When ZrNbMoIr (F-43m) is calculated with optB88-vdW, the electronic density of states near the Fermi level (within about 0.4 eV) is 0.497 states/eV per atom.
We ran LDA on Ca6 Pd5 (C2/m, #12) and found that its electronic density of states near the Fermi level (within about 0.4 eV) is 0.390 states/eV per atom.
When an Y atom occupying a La lattice site in In3 Ir1 La3 Sn2 (P6̄2m, #189) (11.1% Y) is calculated with r²SCAN, the electronic density of states near the Fermi level (within about 0.4 eV) is 0.358 states/eV per atom.
We ran r²SCAN on a neutral La interstitial in LaFeAl11 (P-1) (26-atom cell) and found that its electronic density of states near the Fermi level (within about 0.4 eV) is 0.481 states/eV per atom.
We ran HISS on an In atom occupying an Al lattice site in Al2 Ir3 Ta1 (P4/mmm, #123) (1 in 8) and found that its electronic density of states near the Fermi level (within about 0.4 eV) is 0.257 states/eV per atom.
When a neutral native Ga interstitial in Co2 Ga3 (P3̄m1, #164) (30-atom cell) is calculated with r²SCAN, the electronic density of states near the Fermi level (within about 0.4 eV) is 0.580 states/eV per atom.
When Sn substituting for Al in GaAl2C (P63/mmc) (1 in 36) is calculated with PBEsol, the electronic density of states near the Fermi level (within about 0.4 eV) is 0.229 states/eV per atom.
We ran HSE06 on Ti substituting for Hf in Hf4Mn (I4/m) (1 in 20) and found that its electronic density of states near the Fermi level (within about 0.4 eV) is 0.673 states/eV per atom.
When YCo4Ga8 (I4/mmm) is calculated with N12, the electronic density of states near the Fermi level (within about 0.4 eV) is 0.699 states/eV per atom.
We ran r²SCAN+D4 on Ag3 Ga2 Sr1 (C2/m, #12) and found that its electronic density of states near the Fermi level (within about 0.4 eV) is 0.423 states/eV per atom.
We ran BEEF-vdW on Ga substituting for Mo in beta-MoB2 (R-3m) (1 in 8) and found that its electronic density of states near the Fermi level (within about 0.4 eV) is 0.252 states/eV per atom.
When Hf2 N4 Sc3 (C2/m, #12) is calculated with HSE06, the electronic density of states near the Fermi level (within about 0.4 eV) is 0.254 states/eV per atom.
When a W atom occupying a Ta lattice site in Mg1 Ta1 Ti1 (P4/nmm, #129) (1 in 8) is calculated with HSE12, the electronic density of states near the Fermi level (within about 0.4 eV) is 0.533 states/eV per atom.
We ran r²SCAN+rVV10 on a Ru atom occupying an Ir lattice site in Ir1 Ni1 V6 (Pm3̄, #200) (1 in 4) and found that its electronic density of states near the Fermi level (within about 0.4 eV) is 0.921 states/eV per atom.
We ran r²SCAN+D3(BJ) on a Cl atom occupying a Ga lattice site in hexagonal gallium(II) telluride (P6₃/mmc, #194) (1 in 16) and found that its electronic density of states near the Fermi level (within about 0.4 eV) is 0.192 states/eV per atom.
When a neutral Ga-on-Cu antisite in Pt2CuGa (I4/mmm) (32-atom cell) is calculated with PBEsol, the electronic density of states near the Fermi level (within about 0.4 eV) is 0.249 states/eV per atom.
When MoWIr4Al2 (P4/mmm) is calculated with r²SCAN, the electronic density of states near the Fermi level (within about 0.4 eV) is 0.312 states/eV per atom.
We ran optB86b-vdW on Ir1 Si3 U1 (I4mm, #107) and found that its electronic density of states near the Fermi level (within about 0.4 eV) is 1.309 states/eV per atom, its spin polarization ratio near the Fermi energy is 64.42 % and its largest on-site spin moment is 1.978 Bohr magnetons.
We ran r²SCAN on neutral Nb on the Hf site in Al1 Hf2 Nb1 (Cmcm, #63) (32-atom cell) and found that its electronic density of states near the Fermi level (within about 0.4 eV) is 0.871 states/eV per atom.
When ordered TaSe₀.₂₅S₁.₇₅ (Pm, #6) is calculated with r²SCAN+D3(BJ) (remark: doubtful: the cells may differ in a second way, such as a distortion that only some of them made, so their differences needn't come from the stated change), the electronic density of states near the Fermi level (within about 0.4 eV) is 0.484 states/eV per atom and the E_mix (ref. TaSe₂ and TaS₂, both R3m) is -0.243 meV atom⁻¹.
We ran OFR2 on As1 In4 N2 P1 (P1, #1) and found that its electronic density of states near the Fermi level (within about 0.4 eV) is 0.140 states/eV per atom.
We ran PBEsol on a S atom occupying a B lattice site in B1 Ba2 Ge1 Pt6 (R3̄m, #166) (1 in 4) and found that its electronic density of states near the Fermi level (within about 0.4 eV) is 0.373 states/eV per atom.
We ran HSEsol on a neutral vacancy on the Te sublattice (site 4 of 5) in Bi1 Ge2 In1 Te5 (P3m1, #156) (36-atom cell) and found that its electronic density of states near the Fermi level (within about 0.4 eV) is 0.235 states/eV per atom.
When a Hg atom occupying an Au lattice site in Au1 Ga4 Ge3 Sr2 (P4̄m2, #115) (1 in 4) is calculated with optPBE-vdW, the electronic density of states near the Fermi level (within about 0.4 eV) is 0.308 states/eV per atom.